DFT (PBEsol) run on BaBOF3 (space group P21/c), selenium incorporated on the fluorine sublattice (site 2 of 3), 1 of 24 replaced (remark: doubtful: two programs disagree under PBEsol) finished: highest spin moment of any atom = 0.714 Bohr magnetons
DFT (r2SCAN) run on Ni4ZnO8 (space group R-3m) (remark: not the ground state) finished: highest spin moment of any atom = 1.666 Bohr magnetons
DFT (PBEsol) run on vanadium aluminum oxide (VAlO3) (space group P21/m), (001) slab, 14.0 Å thin film (remark: not the ground state) finished: highest spin moment of any atom = 1.650 Bohr magnetons
hybrid DFT (HSE06) run on VO2 (space group Cmcm), (100) surface, 8.4 Å film finished: highest spin moment of any atom = 1.596 Bohr magnetons
r2SCAN+rVV10 run on indium chromium sulfide (InCrS3) (space group Cmc21), 2D form, layer count 1 finished: highest spin moment of any atom = 2.926 Bohr magnetons
DFT (PBEsol) run on manganese aluminum silicide (MnAlSi) (space group Pnma), (010) slab, 6.0 Å thin film finished: highest spin moment of any atom = 2.714 Bohr magnetons
r2SCAN+D4 run on Al3N2P (space group Cm), neutral N vacancy (site 1 of 4), 36-atom cell finished: highest spin moment of any atom = 0.067 Bohr magnetons
r2SCAN+rVV10 run on zirconium tin platinum sulfide (ZrSnPtS6) (space group Cm), neutral zirconium vacancy, 36-site supercell (remark: doubtful) finished: highest spin moment of any atom = 0.521 Bohr magnetons
DFT (r2SCAN) run on B2 MnPd, sodium incorporated on the palladium sublattice, 1 of 16 replaced (remark: doubtful: the result may have an error that comes from the set-up or the analysis) finished: highest spin moment of any atom = 4.291 Bohr magnetons
PBEsol+U run on FeSbO4 (space group Cmmm) finished: highest spin moment of any atom = 4.415 Bohr magnetons
HISS run on Y-Fe-Ni compound Y3Fe8Ni (space group R-3m), neutral iron vacancy (7-fold site), 36-site supercell finished: highest spin moment of any atom = 3.011 Bohr magnetons
DFT (PBEsol) run on Nb-Mo-Cr compound Nb4Mo3Cr (space group P4/mmm), (110) slab, 6.7 Å thin film finished: highest spin moment of any atom = 1.431 Bohr magnetons
DFT (PBEsol) run on barium strontium iron oxide (BaSr2FeO5), (010)-oriented film, thickness ≈ 12 Å, indices referred to the ordered cell, S substituted for the outermost O finished: highest spin moment of any atom = 3.205 Bohr magnetons
HSE12s run on gadolinium scandium oxide (GdScO3) (space group P21/m), (010) slab, 7.7 Å thin film finished: highest spin moment of any atom = 6.943 Bohr magnetons
DFT-LDA run on RbC2N2I3 (space group Pmmn), neutral nitrogen vacancy, 32-site supercell (remark: doubtful: differences from other cells or methods may come from unequal k-meshes, smearings or other settings) finished: highest spin moment of any atom = 0.540 Bohr magnetons
BLYP run on BaPbFeNbO6 (space group F-43m) finished: highest spin moment of any atom = 3.812 Bohr magnetons
HSEsol run on zinc vanadium oxide (ZnVO3) (space group Cmcm), (010) slab, 20.3 Å thin film finished: highest spin moment of any atom = 0.787 Bohr magnetons
DFT (PBEsol) run on Cd4MnS4Se (space group I-4), (100) slab, 4.6 Å thin film finished: highest spin moment of any atom = 3.990 Bohr magnetons
hybrid DFT (HSE06) run on sodium gadolinium selenide (NaGdSe2) (space group R-3m) finished: highest spin moment of any atom = 7.030 Bohr magnetons
r2SCAN+D3(BJ)-ATM run on V2OF4 (space group P-1) finished: highest spin moment of any atom = 1.613 Bohr magnetons
vdW-DF2 run on Mo2STe3 (space group P-6m2), neutral S-on-Mo antisite (site 2 of 3), 36-atom cell finished: highest spin moment of any atom = 0.003 Bohr magnetons
DD-RSH-CAM run on Mg3V2O8 (space group Cmce), W substituting for Mg (site 1 of 2), 1 in 6 (remark: doubtful: differences from other cells or methods may come from unequal k-meshes, smearings or other settings) finished: highest spin moment of any atom = 1.403 Bohr magnetons
DFT (r2SCAN) run on thallium manganese tin telluride (Tl2MnSnTe4) (space group I-42m) (remark: not the ground state) finished: highest spin moment of any atom = 4.532 Bohr magnetons
DFT (PBEsol) run on rubidium lithium chromium bromide (Rb2LiCrBr6) (space group P-3m1), (10-10) slab, 6.3 Å thin film finished: highest spin moment of any atom = 2.860 Bohr magnetons